Computed values

Task: estimate the transition-state theory on r2SCAN+rVV10 result for the etch step (*Si)2(*SiCl)SiCl → (*Si)2SiCl2 + *Si (Cl moving from its neighbour; once the site has reacted with 1 Cl2) on clean Si(100) p(2×2) with asymmetric dimers (1.18 nm² supercell) (remark: this method missed its lab check on barriers).
Answer: log10(k [s⁻¹]) of the activated step at 25 °C -17.8, log10(k [s⁻¹]) of the activated step at 250 °C -4.6 and log10(k [s⁻¹]) of the activated step at 600 °C 2.4

Task: estimate the transition-state theory on r2SCAN+rVV10 result for the reaction O-MoCl4* + Si2H6 → O-MoHCl3* + SiH2(SiH3)Cl (ligand swap with a co-reactant; following O-H* + MoCl5 → O-MoCl4* + HCl; the grafted Mo is bonded to one O of the surface) on alpha-cristobalite SiO2 (101) surface, single silanol coverage 4.9 /nm² (1.63 nm² supercell) (remark: not checked against measurements).
Answer: log10(k/s⁻¹) from the adsorbed state at 300 °C 5.5 and log10(k/s⁻¹) from the adsorbed state at 400 °C 6.3

Task: estimate the transition-state theory on HSE06-D3(BJ)//r2SCAN+rVV10 result for the reaction Cl* + H* → HCl(g) (recombinative desorption) at two bonded surface atoms (Ge-Cl and Ge-H) on Si(110) with H termination away from the reaction site (1.25 nm² supercell) (remark: r2SCAN+rVV10 missed its lab check on barriers; the products lie above the transition state).
Answer: common logarithm of the reaction rate constant over the barrier (s⁻¹) at T = 400 °C -1.7, common logarithm of the reaction rate constant over the barrier (s⁻¹) at T = 600 °C 1.8, common logarithm of the reaction rate constant over the barrier (s⁻¹) at T = 800 °C 3.9 and common logarithm of the reaction rate constant over the barrier (s⁻¹) at T = 1000 °C 5.4